Simulation summary

| Crystal | Space group | Case | Theory | Remark | Result | expt. |
|---|---|---|---|---|---|---|
| orthorhombic Pt4Pd2Ge3 | Amm2 | - | LDA | - | ΔHf -0.44 eV per atom | - |
| cubic Si4Ge3C | P-43m | - | GFN1-xTB (tight binding) | - | atomic volume 19.5 Å^3/atom | - |
| Zn2STe | R3m | neutral Zn vacancy (next to 3 S and 1 Te), 28-atom cell, from the pure elements | GGA-PBEsol | - | ΔEf 1.92 eV | - |
| monoclinic ordered In0.8Al0.2P0.4As0.6 | C2 | (100) facet, thickness t = 14.0 Å | GGA-PBE | doubtful: it includes the strain energy of another functional's geometry | surface energy γ 0.73 J m⁻² | - |
| monoclinic Al6ZnSiN8 | Pm | - | HSE03 | - | calculated width of the largest electronic gap close to EF 4.521 eV; calculated E_LUMO − E_HOMO 4.521 eV | - |
| monoclinic GaAl5P2As4 | Cm | - | r²SCAN | - | orientationally averaged effective hole mass (harmonic average) 0.278 mₑ | - |
| trigonal Au2LiMg3 | P-3m1 | - | r²SCAN | - | calculated energy band gap 0.00 eV | - |
| rhombohedral NiCoSi4 | R-3m | - | LDA (VWN) | - | D(E) averaged from about 0.4 eV below to about 0.4 eV above EF 0.191 states/eV per atom | - |
| Ge3Si11 | Cm | neutral Si vacancy (site 10 of 11), 56-atom cell | GFN1-xTB (tight binding) | - | calculated E_LUMO − E_HOMO 0.000 eV | - |
| trigonal In3P2As | P-3m1 | neutral phosphorus-site vacancy, 24-site supercell, all Δμ = 0 relative to the elemental phases | LDA | doubtful: it includes the strain energy of another functional's geometry | ΔEf 0.36 eV | - |
| trigonal ordered AlAs0.75Sb0.25 | P3m1 | neutral aluminum-site vacancy (site 1 of 4), 32-atom supercell | HSE06+D3(BJ) | doubtful: the moment doesn't fit the electron count, so bands are partly filled on this k-mesh | calculated width of the largest electronic gap close to EF 0.948 eV; calculated E_LUMO − E_HOMO 0.000 eV; total magnetization of the cell 2.002 Bohr magnetons; max. atomic spin moment ms 0.286 Bohr magnetons | - |
| Ag3ClBr2 | P-3m1 | Hg substituting for Ag (next to 3 Br and 3 Cl), 1 in 12 | r²SCAN | - | calculated E_LUMO − E_HOMO 0.000 eV | - |
| cubic ordered Ca0.75Sr0.25 | Pm-3m | (111) facet, thickness t = 12.9 Å | r²SCAN | - | calculated energy band gap 0.00 eV | - |
| WTi3Te6S2 | - | isolated sheet | r²SCAN | - | D(E) averaged from about 0.4 eV below to about 0.4 eV above EF 0.515 states/eV per atom; spin polarization near the Fermi level -1.28 %; max. atomic spin moment ms 0.568 Bohr magnetons | - |
| monoclinic ordered WReS2Te0.5Se1.5 | Pm | - | PBE+D3(BJ) | - | atomic volume 19.0 Å^3/atom | - |
| rhombohedral Nb2Ta2C3 | R3m | - | GGA-PBEsol | - | D(E) averaged from about 0.2 eV below to about 0.2 eV above EF 0.332 states/eV per atom; isotropic shear modulus μ (Hill approximation) 152.6 GPa; VRH Young's modulus 388.1 GPa; C11 521.6 GPa; C12 165.2 GPa; C13 166.4 GPa | - |
| orthorhombic TiGeO4 | Pmn21 | (100) facet, thickness t = 7.3 Å | LDA+U | doubtful: it includes the strain energy of another functional's geometry | surface energy γ 2.36 J m⁻² | - |
| W3Mo4 | C2/m | (001) surface, 5.2 Å film | GGA-PBE | - | average nearest-neighbour interatomic distance 2.568 angstrom; geometric slab thickness excluding atomic radii 4.178 angstrom; minimum atomic pair distance r_min 2.543 angstrom | - |
| orthorhombic NbVO4 | Pmma | neutral vanadium-site vacancy, 24-atom supercell | r²SCAN | - | D(E) averaged from about 0.4 eV below to about 0.4 eV above EF 0.152 states/eV per atom; spin polarization near the Fermi level 40.66 %; total magnetization of the cell 2.121 Bohr magnetons; max. atomic spin moment ms 0.600 Bohr magnetons | - |
| ε-InSe | P-6m2 | - | PBE+D3(BJ) | - | orientationally averaged effective hole mass (harmonic average) 0.107 mₑ | InSe (γ, R3m): hole mass 0.73 m_e (in the basal plane, photoluminescence) |
| half-Heusler CoZrSb | F-43m | (110) facet, thickness t = 10.8 Å | r²SCAN | doubtful: the gap is so narrow that the bands may be crossed or inverted | calculated energy band gap 0.11 eV | - |
| beta-Si3N4 | P63/m | S substituting for N (site 1 of 2), 1 in 16 | SevenNet-0 (machine-learned potential) | - | ΔE_sub 3.33 eV | - |
| Si-I | - | (001) facet, 5.5-Å-thick slab passivated with hydrogen | vdW-DF-cx | doubtful: it includes the strain energy of another functional's geometry | surface energy γ relative to the bulk crystal and gas-phase H2 0.596 J m⁻² | - |
| HZn2PO5 | P-1 | - | revTPSS | doubtful: it includes the strain energy of another functional's geometry | ΔHf -1.68 eV per atom | - |
| trigonal AlGa2PAs2 | P3m1 | (11-20) facet, thickness t = 8.0 Å | HSE06@PBE | - | IP 5.64 eV | - |
| hexagonal Li18SbAs5 | P-62m | - | MACE-MPA-0 (machine-learned potential) | - | ΔHf -0.69 eV per atom | - |
| cubic BeAu | P213 | (001) facet, thickness t = 9.3 Å | GGA-PBE | - | D(E) averaged from about 0.2 eV below to about 0.2 eV above EF 0.253 states/eV per atom | - |
| hexagonal NbMoS2Se2 | P-6m2 | neutral selenium-site vacancy, 24-atom supercell | PBE+D3(BJ) | - | mean outward relaxation of the nearest neighbours around the defect 0.124 angstrom; largest host-atom relaxation distance 0.175 angstrom | - |
| Sb2Te3 | - | neutral tellurium-site vacancy (3-fold site) in a sheet, -2% in-plane biaxial strain, 45-atom supercell | GGA-PBE | - | separation of the outermost nuclei along the surface normal 7.600 angstrom; mean outward relaxation of the nearest neighbours around the defect -0.073 angstrom; largest host-atom relaxation distance 0.143 angstrom | - |
| hexagonal AlRu3YSi | P-6m2 | titanium-for-yttrium substitution, on 1 of 6 sublattice sites | PET-OMAD-S (machine-learned potential) | - | ΔE_sub 1.97 eV | - |
| WMoTe4 | Pmn21 | - | rev-vdW-DF2 | - | D(E) averaged from about 0.4 eV below to about 0.4 eV above EF 0.318 states/eV per atom | - |
| B20 NiSi | P213 | (001) facet, thickness t = 9.0 Å | LDA | - | D(E) averaged from about 0.2 eV below to about 0.2 eV above EF 0.295 states/eV per atom | - |